SrRh3Al2 (P6/mmm) by DFT (r2SCAN) => mean Bader basin volume (Sr) 17.9 Å³, mean Bader basin volume (Rh) 24.5 Å³, mean Bader basin volume (Al) 7.0 Å³
Ba3Rh8B6 (Fmmm) by DFT (r2SCAN) => mean Bader basin volume (Ba) 21.1 Å³, mean Bader basin volume (Rh) 16.7 Å³, mean Bader basin volume (B) 8.8 Å³
ordered Cs2.5Li0.5Bi (P63/mmc) by r2SCAN+rVV10 => mean Bader basin volume (Cs) 47.1 Å³, mean Bader basin volume (Li) 5.2 Å³, mean Bader basin volume (Bi) 81.7 Å³
Sr2LaSi4 (Immm) by DFT (r2SCAN) => mean Bader basin volume (Sr) 20.9 Å³, mean Bader basin volume (La) 24.0 Å³, mean Bader basin volume (Si) 26.9 Å³
C34H26F2N10O4Pd (P-1) by r2SCAN+rVV10 => mean Bader basin volume (Pd) 15.8 Å³, mean Bader basin volume (C) 10.6 Å³, mean Bader basin volume (O) 16.4 Å³, mean Bader basin volume (N) 11.0 Å³, mean Bader basin volume (H) 6.3 Å³, mean Bader basin volume (F) 16.2 Å³
Cu3GeS4 (Pmn21) by DFT (r2SCAN) => mean Bader basin volume (Cu) 13.2 Å³, mean Bader basin volume (Ge) 13.3 Å³, mean Bader basin volume (S) 22.7 Å³
NbO2F (P-1) by DFT (r2SCAN) => mean Bader basin volume (Nb) 9.2 Å³, mean Bader basin volume (O) 16.6 Å³, mean Bader basin volume (F) 15.0 Å³
Hg2Tl6SeS2 (C2/m) by r2SCAN+rVV10 => mean Bader basin volume (Hg) 32.0 Å³, mean Bader basin volume (Tl) 31.2 Å³, mean Bader basin volume (Se) 32.0 Å³, mean Bader basin volume (S) 27.5 Å³